## ZrSe2 (P-3m1), same cell size and shape as PtSe2
r²SCAN+rVV10 results
remark: doubtful: it relaxed to a cell whose proportions differ from the given one's by over 8%
average DOS within approximately ±0.2 eV of the Fermi level: 0.092 states/eV per atom

## W3Se4Te2 (P3m1)
optB88-vdW results
cell volume per atom: 23 A^3/atom

## ordered Si0.5Ge0.5 (R3m), +1.6% (0001) biaxial strain
GGA-PBEsol results
strain energy per atom: 6.347 meV per atom
mean biaxial stress (tension positive): 2.901 GPa

## CoNiCu2 (Pmm2), uniaxial [100] strain of +2%
MACE-MPA-0 (machine-learned potential) results
cell volume per atom: 11 A^3/atom

## CdNiO2 (R-3m), +2.4% (0001) biaxial strain
LDA (VWN)+U results
total magnetic moment per atom: 0.0 Bohr magnetons per atom

## OsNi2Si (Fm-3m), same cell size and shape as MnNi2Si
GGA-PBEsol results
total magnetic moment per atom: 0.0 Bohr magnetons per atom

## HfTaCSi (R3m)
GGA-PBEsol results
average DOS within approximately ±0.2 eV of the Fermi level: 0.617 states/eV per atom
average electron speed at the Fermi level: 4.172 10⁵ m/s

## In2Al3N2As3 (R3m)
r²SCAN results
formation energy per atom: -0.3 eV atom⁻¹

## Eu3FeO (Pm-3m)
GGA-PBEsol results
remark: doubtful
average DOS within approximately ±0.2 eV of the Fermi level: 2.681 states/eV per atom
near-E_F spin polarization: 9.56 %

## PBr3 (P63)
rev-vdW-DF2 results
G_VRH: 4.46 GPa
aggregate Young's modulus Y (VRH): 11.19 GPa
elastic constant C11: 14.43 GPa
elastic constant C12: 3.47 GPa
elastic constant C13: 5.68 GPa

## YGa2AlAs4 (Pm)
MACE-MPA-0 (machine-learned potential) results
cell volume per atom: 26 A^3/atom

## HgMg2Se3 (P-3m1)
LDA (VWN) results
remark: doubtful
average DOS within approximately ±0.2 eV of the Fermi level: 0.099 states/eV per atom